Computed values

When Cu₄Fe₂SiGeS₈ (space group Pm) is calculated with HISS, the conduction-band effective mass is 1.08 m0.